First-principles data

Crystal & Space group & Case & Functional & Remark & Result \\
\hline
4H-SiC & P63mc & Cd on Si's site, on the hexagonal site of Si, net spin 2 μB at charge 0 and 1 μB at charge -1 & HISS & such values missed their lab check & relaxation energy (charge 0, from the geometry of charge -1) 0.33 eV; Huang Rhys factor (charge 0, from the geometry of charge -1) 6.7; effective phonon energy (charge 0, along the 0/-1 configuration coordinate) 41 meV; relaxation energy (charge -1, from the geometry of charge 0) 0.41 eV; Huang Rhys factor (charge -1, from the geometry of charge 0) 6.8; effective phonon energy (charge -1, along the 0/-1 configuration coordinate) 53 meV \\
the aqueous cleavage of the Si-O bond of Si(NH2)2(OH)-OSiH3 (a cluster model of silicon oxynitride) by water (helped by H3PO4) & - & 3 further explicit waters, etchant at 1 mol/L, associative path & r2SCAN-D4/SMD//B3LYP-D4 & this method missed its lab check & Gibbs energy of the reactant complex relative to the separated reactants (25 °C) -11.8 kJ/mol; Gibbs energy of the first intermediate relative to the separated reactants (adduct, 25 °C) -40.4 kJ/mol; Gibbs energy of the second transition state relative to the separated reactants (H transfer, 25 °C) -29.7 kJ/mol; Gibbs energy of the second intermediate relative to the separated reactants (adduct, 25 °C) -65.1 kJ/mol; Gibbs energy of the third transition state relative to the separated reactants (Si-O forms, 25 °C) -29.9 kJ/mol; Gibbs energy of the third intermediate relative to the separated reactants (adduct, 25 °C) -57.6 kJ/mol \\
(101) surface of α-cristobalite SiO$_{2}$ with a single-silanol density of 4.9 nm⁻² & - & Zr atom (bonded to 4 Br, and to 2 O of the surface) of intact adsorbed ZrBr4, adsorption density 0.61 nm⁻² & r2SCAN on r2SCAN+rVV10 geometries & - & Bader charge of Zr (ground state) 2.28 e; Bader charge of Zr (with the core hole, counting its charge) 2.13 e; adsorbate's gain of Bader electrons with the core hole (which overstates the charge transfer) 0.16 \\
O(2×1)/Mo(110) with threefold-hollow adsorption at θ_O = 0.5 & - & C atom (bonded to 3 H and N; one of 8 alike) of intact adsorbed Zr(NMe2)4, adsorption density 0.89 nm⁻² & r2SCAN ΔSCF on r2SCAN+rVV10 geometries & not checked against measurements; partly dissociated, with a bond stretched by over 18% & core-level C 1s binding-energy shift (relative to C bonded to 3 H and N in gaseous Zr(NMe2)4, after adding the adsorbate-free surface's work function) -0.61 eV; initial-state part of the C 1s shift (relative to C bonded to 3 H and N in gaseous Zr(NMe2)4, after adding the adsorbate-free surface's work function) 1.37 eV; final-state (screening) part of the C 1s shift (relative to C bonded to 3 H and N in gaseous Zr(NMe2)4, after adding the adsorbate-free surface's work function) -1.98 eV \\
SH/H-terminated Ge(100)-(2×1), one of each per dimer, with all SH groups on the same side of the dimer row & - & reaction S-H* + SiMe3(NMe2) → S-SiMe3* + HNMe2 (first ligand exchange), 1.28 nm² surface cell & rev-vdW-DF2//r2SCAN+rVV10 & not checked against measurements & adsorption energy before reaction (negative if bound) -0.55 eV; reaction energy (from the separated reactants to the separated products) -0.42 eV; reaction energy (from the separated reactants to the adsorbed products, before desorption) -0.78 eV; desorption energy of the gaseous product 0.36 eV \\
a-In–Ga–Zn–O with cation ratio In:Ga:Zn = 4:2:3 & - & In atom (bonded to 6 O; 2.77 Å from the defect) at interstitial H (charge -1; as H on metal; nearest metals Ga at 1.8 Å, In at 1.8 Å, Zn at 2.5 Å, In at 2.8 Å and Ga at 2.8 Å) & HSE06 on r2SCAN geometries & such values missed their lab check, which had only other elements; a learned potential made the glass; usually not the lowest form at this charge; the sign means little, as η is near 1 & quadrupole coupling C_Q of ¹¹⁵In 134 MHz \\
the reaction Mo(NH3)Cl* → Mo(HCl)(NH2)* on Mo/N-terminated β-Mo2N(001) & - & - & harmonic transition-state theory on RPBE//rev-vdW-DF2 & only an estimate, as no saddle converged & log10 of the forward rate constant in s⁻¹ (200 °C) -6.1; log10 of the forward rate constant in s⁻¹ (300 °C) -2.7; log10 of the forward rate constant in s⁻¹ (400 °C) -0.2; log10 of the backward rate constant in s⁻¹ (300 °C) 10.7 \\
InGaZnO$_{4}$ with an amorphous structure & - & O atom (of a hydroxyl; neighbours Ga at 1.93 Å (which has 4 O), Ga at 1.95 Å (5 O); H at 0.978 Å; 0.98 Å from the defect) at interstitial H (charge +1; as a hydroxyl; nearest metals Ga at 2.4 Å, Ga at 2.5 Å, Zn at 2.7 Å, Ga at 3.0 Å and Ga at 3.1 Å) & DFT (r2SCAN) & not checked against measurements; a learned potential made the glass; without the cell's charged background, about 0.2 eV higher per unit of positive charge; with the core hole its sign may differ & initial-state O 1s binding-energy shift (relative to its element's mean in the defect-free film) 1.47 eV; initial-state O 1s binding-energy shift (relative to the same atom without the defect) 1.74 eV \\
solid Ru(C6H4F3S)(C5H5) & - & molecular crystal, space group P-1, 2 formula units per primitive cell & rev-vdW-DF2 & - & mean Ru-C bond length 2.186 Å; shortest intermolecular C-H contact 2.70 Å; shortest intermolecular H-H contact 2.21 Å; shortest intermolecular F-H contact 2.48 Å; shortest intermolecular Ru-C contact 4.14 Å \\
Cu & Fm-3m & F-O pair (F on Cu's site and interstitial O), 108-site supercell & PBEsol on rescaled r2SCAN geometries & not checked against measurements; the interaction reaches far, so further shells and periodic images may matter; only an order of magnitude, with no vibrational entropy & log10 of the equilibrium pairing constant (the pairs' concentration over the product of the lone atoms', all per host atom, in dilute solution at 100 °C) 9.4; log10 of the equilibrium pairing constant (the pairs' concentration over the product of the lone atoms', all per host atom, in dilute solution at 400 °C) 4.9 \\
Hf(NH$_{2}$)Cl$_{3}$(ads) on HfN(100) with Hf/N termination & - & - & RPBE//rev-vdW-DF2 & the same calculation in rev-vdW-DF2 missed its lab check; the program warned about an electronic state & formation energy (against Hf(s), HCl(g), NH3(g) and H2(g)) -7.32 eV \\
calcium-doped wurtzite ZnO (8.33% of cation sites) & - & zero stress, single Zn$_{44}$Ca$_{4}$O$_{48}$ SQS, homogeneous polarization switching via the nonpolar h-BN-like phase & r2SCAN+rVV10 & not checked against measurements & switching barrier 92.1 meV per formula unit; energy of the reversed state relative to the start, with the dopants left in place 0.0 meV per formula unit; spontaneous polarization (half the charge switched along c) 80.7 μC/cm² \\
Si$_{22}$C$_{22}$O$_{33}$H$_{66}$ model of organosilicate glass (SiCOH) with a methyl-to-silicon ratio of 1 & - & reaction Si-O + NH3 → Si-NH2 + H-O of one molecule with one Si-O bond, minimum over the sampled bonds of this type & r2SCAN+rVV10 & barely checked against measurements; the glass is a bond-switching model; probably about 0.2 eV too low, to judge by coupled cluster on molecules & transition-state energy (relative to the free gas and the empty glass) 0.93 eV \\
the reaction Al(CH3)3I* → Al(CH3)3* + I* on Al-terminated Al3Ti(110) & - & - & RPBE//rev-vdW-DF2 & only an estimate, as no saddle converged & activation barrier from the adsorbed reactant 0.09 eV \\
porous carbon-doped oxide (SiCOH) with a methyl-to-silicon ratio of 2:3 (Si$_{27}$C$_{18}$O$_{45}$H$_{54}$ supercell) & - & one H2 molecule, at the minimum-energy site of one simulation cell, centre 3.04 Å from the closest atom of the guest-free glass, closest contact H···O = 2.78 Å & r2SCAN+rVV10 & not checked against measurements; the glass is a bond-switching model & solution energy (from the free gas, negative if bound) -0.10 eV; zero-point correction to the solution energy 0.05 eV \\
cubic W & Im$\bar{3}$m & constant hydrostatic P = −2 GPa, tension ∥ [111], other σ$_{ij}$ relaxed, σ and ε referenced to the state under P alone & RPBE & - & true tensile stress (at 1% tensile strain) 3.43 GPa; true tensile stress (at 2.5% tensile strain) 7.92 GPa; true tensile stress (at 5% tensile strain) 14.1 GPa; true tensile stress (at 7.5% tensile strain) 19.4 GPa; true tensile stress (at 10% tensile strain) 23.1 GPa; true tensile stress (at 12.5% tensile strain) 26.5 GPa \\
aqueous reaction of OH⁻ with [B(OH)F$_{2}$-OSiH$_{3}$]⁻ (a cluster representing borosilicate glass) that breaks the B–O bond & - & dissociative reaction path, 1 M etchant, 3 added explicit waters & r2SCAN-D4/SMD//B3LYP-D4 & this method missed its lab check; the change with temperature is unreliable; continuum solvation is poor at so high a charge & log10 of the Eyring rate per bond in s⁻¹ (80 °C, 1 mol/L of etchant) -0.7 \\
monoclinic HfO$_{2}$ & P2$_{1}$/c & C$_\text{i}$ center, charge -1, spin 1/2, about C1 symmetry, nucleus: O with 1 C at 1.43 Å and 3 Hf at 2.10 to 2.28 Å, 1.43 Å from the atom with the most spin & hybrid DFT (HSE06) & this charge is never the stable one & net p spin on the atom (in its PAW sphere) 0.107 electrons \\
clean TiN(100) & - & Ta atom (bonded to 5 N, and to N of the surface) of intact adsorbed Ta(NMe2)5, adsorption density 0.86 nm⁻² & PBEsol ΔSCF on r2SCAN+rVV10 geometries & its lab check passed, but had no case like this; its calibration, in a metal, may not carry over; less sure for a transition metal in a compound & core-level Ta 4f7/2 binding energy (from the Fermi level, calibrated to one measured line) 24.14 eV \\
aqueous cleavage of the Si-N bond of Si(OSi(OH)3)(OH)2-NHSiH3 (a cluster model of nitride with silica on it) by HF with H3O⁺ & - & 1 M pre-complexed etchant, +3 explicit H2O, associative route & ωB97M-V/SMD//B3LYP-D4 & this method missed its lab check & electronic energy of the reactant complex relative to the separated reactants -69.3 kJ/mol; electronic energy of the first transition state relative to the separated reactants (Si-F forms) -67.9 kJ/mol; electronic energy of the intermediate relative to the separated reactants (adduct) -114.3 kJ/mol; electronic energy of the second transition state relative to the separated reactants (Si-N breaks) -94.6 kJ/mol; electronic energy of the product complex relative to the separated reactants -160.0 kJ/mol \\
elementary step CHCHCH* + * → CHCHC* + H* on C54-TiSi$_{2}$(111) with Si termination & - & - & optB88-vdW//rev-vdW-DF2 & the same calculation in rev-vdW-DF2 missed its lab check & activation barrier from the adsorbed reactant 1.49 eV \\
gas-phase EI fragmentation NHF2 + e⁻ → [NF2]⁺ + H + 2e⁻ & - & - & ωB97M-V//ωB97X-D3(BJ) & not checked against measurements & thermochemical threshold energy at 0 K 14.62 eV \\
transfer of the cyclo-C(CH$_{2}$)CHCHCHCH ligand from the Ru adatom of Ru(cyclo-C(CH$_{2}$)CHCHCHCH)* to the Ru(0001) surface & - & - & RPBE//rev-vdW-DF2 & this method puts whole depositions too far uphill & reaction energy (each species adsorbed separately) -0.16 eV \\
bare Au(111) & - & ordered monolayer of the alkyne C10H18 (R-C≡CH → RCC* + ½ H2, R = octyl), 3.92 molecules per nm², 2 per cell & rev-vdW-DF2 & this kind of calculation missed its lab check; such changes were mostly too negative; without the herringbone reconstruction & change in work function on coating -1.90 eV \\
BN adsorbed on Si-terminated t-MoSi$_{2}$(112) & - & - & optB88-vdW//rev-vdW-DF2 & the same calculation in rev-vdW-DF2 missed its lab check & formation energy (against BH3(g), NH3(g) and H2(g)) -0.54 eV \\
gas-phase reaction Ni(CH$_{2}$CHCH$_{2}$)$_{2}$ + N$_{2}$H$_{4}$ → Ni(CH$_{2}$CHCH$_{2}$)(NH$_{2}$NH) + CH$_{3}$CHCH$_{2}$ & - & - & transition-state theory with Eckart tunneling on ωB97M-V//ωB97X-D3(BJ) & this method missed its lab check on rates & log10 of the rate constant in cm³ molecule⁻¹ s⁻¹ (100 °C, high-pressure limit) -23.8; log10 of the rate constant in cm³ molecule⁻¹ s⁻¹ (200 °C, high-pressure limit) -21.8; log10 of the rate constant in cm³ molecule⁻¹ s⁻¹ (300 °C, high-pressure limit) -20.4; log10 of the rate constant in cm³ molecule⁻¹ s⁻¹ (400 °C, high-pressure limit) -19.4 \\
acetylacetone (enol) adsorbed on bare cubic TaN(100), distorted & - & coverage 0.65 per nm², reacted: split into C5H7O (on Ta) and OH (on Ta), 1 C-O bond opened & r2SCAN+rVV10 & this method missed its lab check; the thin slab distorts; the surface is metastable, as it has a lower form; other products may be lower & reactive adsorption energy from the gas (negative if exothermic) -4.14 eV \\
[Ba(H$_{2}$O)$_{9}$]²⁺ + C$_{2}$O$_{4}$²⁻ = [Ba(C$_{2}$O$_{4}$)(H$_{2}$O)$_{8}$] + H$_{2}$O (aqueous) & - & ligand, in any protonation state: oxalate & PBE0-D3(BJ)/SMD//B3LYP-D4 with no outer waters & the same calculation in ωB97M-V/SMD missed its lab check; the method's mean absolute error on like measurements is 8.8 log units & log10 of the binding constant at 25 °C 4.2 \\
InP(110) + 4.1 H/nm² (adsorbed on the bare surface) & - & removal of one surface atom as InH(g), 1.47 nm² surface cell & RPBE//r2SCAN+rVV10 & not checked against measurements; an upper bound & removal energy (at the easiest site found, with any ligands taken from the surface) 2.85 eV \\
wurtzite GaN with Sc on 16.7% of the cation sites & - & stress-free, one quasi-random Ga40Sc8N48 cell, lowest unconstrained path found for polarization reversal in 48 formula units & r2SCAN+rVV10 & - & volume per cation site (at the transition state) 24.06 Å³; c/a ratio (at the transition state) 1.616; calculated band gap (at the transition state) 2.39 eV \\
CH$_{2}$CCHCHCHCHCHCH* → CHCHCHCHCHCHCCH* + H* on the Al-terminated θ-CuAl$_{2}$(001) surface & - & - & r2SCAN+rVV10//rev-vdW-DF2 & not checked against measurements & reaction energy (each species adsorbed separately) 0.62 eV \\
a-In–Ga–Zn–O with cation ratio In:Ga:Zn = 2:1:1 & - & In atom (bonded to 4 O and 1 H; to 5 O without the defect; 1.93 Å from the defect) at interstitial H (charge -1; as H on metal; nearest metals In at 1.9 Å, In at 1.9 Å, In at 2.9 Å, Zn at 3.3 Å and Ga at 3.4 Å) & HSE06 on r2SCAN geometries & such values missed their lab check, which had only other elements; a learned potential made the glass; usually not the lowest form at this charge & quadrupole coupling C_Q of ¹¹⁵In 233 MHz \\